First-principles data

With DFT (r2SCAN), we obtain for neutral antisite Bi on the Te sublattice (site 4 of 4) in a sheet of InBi₂SbS₂Te₄ (20-site supercell) (remark: doubtful) a CBM depth below vacuum of 5.02 eV.
With DFT (r2SCAN), we obtain for Al₂NiCo [P2₁, monoclinic] a lattice parameter a of 4.565 Å, a b of 4.559 Å, a c of 4.572 Å, a crystallographic density Dx of 5.989 g cm⁻³, an avg. NN distance rNN of 2.375 Å and an angle β between the conventional lattice vectors a and c of 90.31 degrees.
With DFT (PBEsol), we obtain for the (11-20) TlAgSe₂ surface [R3m, rhombohedral] (film 8.7 angstroms in thickness) (remark: doubtful: the gap is so narrow that the bands may be crossed or inverted) a computed smallest direct gap of 0.119 eV.
With hybrid DFT (HSE06), we obtain for a neutral N interstitial in cubic BN (32-site supercell) a computed widest DOS gap near the Fermi level EF of 1.655 eV, a computed ε(lowest unoccupied) − ε(highest occupied) of 1.184 eV, a net spin magnetization integrated over the cell of 1 μB and a maximum spin magnetic moment on a single atom of 0.342 μB. When undoped BN (zincblende, F-43m) is measured, the band gap is 6.4 eV (300 K).
Calculations on the (11-20) Al₂O₃ surface [R3m, rhombohedral] (film 9.0 angstroms in thickness) with PET-MAD-S 1.6 (machine-learned potential) yield a surface energy γ of 1.71 J m-2. As measured, Al2O3 (phase not stated) has a mean surface energy of 0.905 J/m² (face).
Calculations on Sn on the Al site in Al₂YLaO₆ [R32, rhombohedral] (1 out of 8) with optB88-vdW yield a net spin magnetization integrated over the cell of 1 μB and a maximum spin magnetic moment on a single atom of 0.320 μB.
Calculations on a (001)-oriented film of FeB (slab thickness of about 7 Å) with DFT (PBE) yield a vacuum work function of 4.94 eV.
With BLYP, we obtain for Mo an electronic DOS in a window of about ±0.2 eV centered on the Fermi energy of 0.691 states/eV per atom and an average Fermi velocity of 7.493 10⁵ m/s.
Calculations on C15 Pt₂Na [Fd-3m, cubic] with revTPSS (remark: doubtful) yield an electronic DOS in a window of about ±0.4 eV centered on the Fermi energy of 0.405 states/eV per atom.
Calculations on the (001) B1 YbTe surface (film 6.2 angstroms in thickness) with DFT (PBEsol) yield a vacuum work function of 3.19 eV.
Calculations on the (10-10) surface of Rb2SnF6 [P-3m1] (21.4 Å film) with DFT (LDA) (remark: doubtful: it includes the strain energy of another functional's geometry) yield a surface energy γ of 0.28 J m-2.
Calculations on a freestanding sheet of HfSeTe [P3m1, trigonal] (number of layers: 1) with PBE+D3(BJ) yield a vacuum work function of 4.76 eV.
Calculations on the (11-20) InAlSbBi surface [R3m, rhombohedral] (film 6.9 angstroms in thickness) with DFT (PBE) yield a CBM depth below vacuum of 4.44 eV.
Calculations on the (11-20) AlGa₂P₃ surface [P3m1, trigonal] (film 5.7 angstroms in thickness) with HSE06@PBE yield a computed smallest direct gap of 1.320 eV.
With DFT (LDA), we obtain for Bi₂Cs [Fd-3m, cubic] (remark: doubtful) an electronic DOS in a window of about ±0.4 eV centered on the Fermi energy of 0.459 states/eV per atom.
Calculations on Bi substituting for Te (next to 3 Sb) in GeSb2Te4 [R3m] (1 in 16) with PET-OMat-S (machine-learned potential) (remark: doubtful: it includes the strain energy of another functional's geometry) yield an energy of substitution of 0.21 eV.
Calculations on Y substituting for La (site 2 of 2) in cubic La2O3 [Ia-3] (1 in 16) with HSE06+D3(BJ) yield a computed widest DOS gap near the Fermi level EF of 4.845 eV and a computed ε(lowest unoccupied) − ε(highest occupied) of 4.845 eV. In experiments on La2O3 (C-form, Ia-3), the optical gap is 5.6 eV (film, onset of strong absorption, UV absorption edge).
With DFT (PBEsol), we obtain for Si₆GeC₃Sn₂ [P1, triclinic] (remark: doubtful: the cell and its end members may not have kept one structure) an enthalpy of mixing ΔH_mix from the Cm end members Si₃Ge₂Sn and Si₃C₂Sn of 64.06 meV atom⁻¹.
With DFT (PBEsol), we obtain for the (111) surface of Ni [Fm-3m] (6.0 Å film) a magnetic moment of 0.65 μB/atom.
Calculations on Sb on the Cd site in ZnCdMg₂Te₄ [P3m1, trigonal] (1 out of 4) with DFT (PBEsol) (remark: doubtful: the moment doesn't fit the electron count, so bands are partly filled on this k-mesh) yield a net spin magnetization integrated over the cell of 0.770 μB and a maximum spin magnetic moment on a single atom of 0.202 μB.
Calculations on the (100) Cd₅S₂Se₂Te surface [I-4m2, tetragonal] (film 6.5 angstroms in thickness) with DFT (r2SCAN) yield an avg. NN distance rNN of 2.580 Å, an extent of the slab's atomic coordinates along the surface normal of 5.038 Å and a minimum atomic pair distance r_min of 2.492 Å.
With DFT (r2SCAN), we obtain for α2-GaTi₃ a lattice parameter a of 5.685 Å and a c of 4.617 Å. When it is measured, a = 5.741 Å (D0_19 (Ni3Sn type)).
With RPBE+D3, we obtain for the (001) AlLiSi surface [P4/nmm, tetragonal] (film 19.9 angstroms in thickness) a vacuum work function of 2.85 eV.
With vdW-DF, we obtain for a neutral Au vacancy in AuAsO4 [C2/c] (36-atom cell) a net spin magnetization integrated over the cell of 2.999 μB and a maximum spin magnetic moment on a single atom of 0.550 μB.
With DFT (PBE), we obtain for W₃VZr₂Si₃ [Amm2, orthorhombic] (remark: doubtful: it includes the strain energy of another functional's geometry) a heat of formation of -0.42 eV per atom.
Calculations on the (11-20) surface of TiWCP [R3m] (4.7 Å film) with DFT (PBEsol) yield a surface energy γ of 2.26 J m-2.
Calculations on the (0001) Pb₂Mo surface [P6₄22, hexagonal] (film 5.0 angstroms in thickness) with hybrid DFT (HSE06) yield a vacuum work function of 3.63 eV.
With hybrid DFT (HSE06), we obtain for K6MnSe4 [P63mc] a computed widest DOS gap near the Fermi level EF of 2.405 eV, a computed ε(lowest unoccupied) − ε(highest occupied) of 2.405 eV and a maximum spin magnetic moment on a single atom of 4.426 μB.
Calculations on a neutral Bi monovacancy (site 4 of 6) in Bi₃Te₂Se [P3m1, trigonal] (36-site supercell) with PBE+D3(BJ) yield a mean outward relaxation of the nearest neighbours around the defect of -0.033 Å and a largest displacement of a host atom of 0.218 Å.
With DFT (r2SCAN), we obtain for a neutral W monovacancy (site 2 of 2) in W₃Hf₃C₅ [Cm, monoclinic] (33-site supercell) a mean outward relaxation of the nearest neighbours around the defect of 0.046 Å and a largest displacement of a host atom of 0.129 Å.
Calculations on N substituting for O (next to 1 Hf and 1 Sn) in HfSnO4 [Pmma] (6.25% N) with DFT (LDA) yield a net spin magnetization integrated over the cell of 1 μB and a maximum spin magnetic moment on a single atom of 0.309 μB.
Calculations on Li substituting for Ni in L11 NiCu [R-3m] (25% Li) with DFT (PBEsol) (remark: doubtful) yield an electronic DOS in a window of about ±0.4 eV centered on the Fermi energy of 0.731 states/eV per atom.